Calculated properties

[DFT-PBEsol] MoO6W (Pmm2), -0.75% [001] uniaxial strain: longest distance from W to its first shell of neighbours = 1.900 Å, mean transverse strain = 0.117 %
[rVV10] WMo3Te8 (Imm2), -0.75% uniaxial strain along [001]: longest distance from W to its first shell of neighbours = 2.768 Å, mean transverse strain = 0.137 %
[DFT-PBE] NbO4W (Cmmm), +0.75% [001] uniaxial strain: longest distance from W to its first shell of neighbours = 2.056 Å, mean transverse strain = -0.192 %
[DFT-PBE] MoNb2W (Pmm2): longest distance from W to its first shell of neighbours = 2.825 Å
[DFT-PBEsol] BWO (Aea2), +1.6% [001] uniaxial strain: longest distance from W to its first shell of neighbours = 1.865 Å, mean transverse strain = -0.254 %
[DFT (r2SCAN)] Cd2N4WZn (Pc), -1.5% (001) biaxial strain: longest distance from W to its first shell of neighbours = 1.888 Å, strain normal to the (001) plane = 1.653 %
[PBE+D3(BJ)] W2Mo2SeS7 (Cm), +1% biaxial strain in the (100) plane: longest distance from W to its first shell of neighbours = 2.535 Å, strain normal to the (100) plane = -0.342 %
[DFT-PBEsol] Al4Ni2W3 (C222), pressurized to 2.5 GPa: longest distance from W to its first shell of neighbours = 3.100 Å, change in volume = -1.285 %
[DFT-PBEsol] LiNaO4W2 (C2/m), +3% [010] uniaxial strain: longest distance from W to its first shell of neighbours = 2.160 Å, mean transverse strain = -0.697 %
[DFT-PBE] CrGe2Si2W (Amm2), -2% (100) biaxial strain: longest distance from W to its first shell of neighbours = 2.665 Å, strain normal to the (100) plane = 0.741 %
[DFT-PBE] W2Mo (Fmmm): longest distance from W to its first shell of neighbours = 2.757 Å
[DFT-PBE] AgW2 (Fmmm), +0.75% [100] uniaxial strain: longest distance from W to its first shell of neighbours = 3.266 Å, mean transverse strain = -0.330 %
[DFT-PBEsol] Nb3W2 (Fmmm), +2% (001) biaxial strain: longest distance from W to its first shell of neighbours = 3.268 Å, strain normal to the (001) plane = -2.192 %
[DFT-PBE] O8RuTiW2 (Pm), +1.5% (001) biaxial strain: longest distance from W to its first shell of neighbours = 2.086 Å, strain normal to the (001) plane = -1.750 %
[DFT (LDA)] WMoSi4 (Cmmm), +1.5% biaxial strain in the (100) plane: longest distance from W to its first shell of neighbours = 2.648 Å, strain normal to the (100) plane = -0.510 %
[PBE+D3(BJ)] NbS7SeW3 (Cm), -2% [100] uniaxial strain: longest distance from W to its first shell of neighbours = 2.535 Å, mean transverse strain = 0.187 %
[DFT-PBE] W2MoO9 (Cmmm), +1.6% biaxial strain in the (100) plane: longest distance from W to its first shell of neighbours = 1.945 Å, strain normal to the (100) plane = -0.467 %
[PBE+D3(BJ)] C2MoO2W (Cm), +2% [010] uniaxial strain: longest distance from W to its first shell of neighbours = 2.133 Å, mean transverse strain = -0.199 %
[DFT-PBEsol] AlN3W2 (Immm), pressurized to 8 GPa: longest distance from W to its first shell of neighbours = 2.245 Å, change in volume = -2.171 %
[DFT-PBEsol] CN2NbW2 (Cm), +0.75% (001) biaxial strain: longest distance from W to its first shell of neighbours = 2.219 Å, strain normal to the (001) plane = -0.495 %
[DFT-PBEsol] HfWO5 (Pm), -3% biaxial strain in the (100) plane: longest distance from W to its first shell of neighbours = 2.149 Å, strain normal to the (100) plane = 1.809 %
[DFT-PBEsol] Al6WZr (C2/m), -1% (001) biaxial strain: longest distance from W to its first shell of neighbours = 2.867 Å, strain normal to the (001) plane = 0.675 %
[r²SCAN+D3(BJ)] MoNb2Se8W (Pmm2): longest distance from W to its first shell of neighbours = 2.554 Å
[DFT-PBE] As3W2 (C2/m), +0.8% [100] uniaxial strain: longest distance from W to its first shell of neighbours = 2.891 Å, mean transverse strain = -0.242 %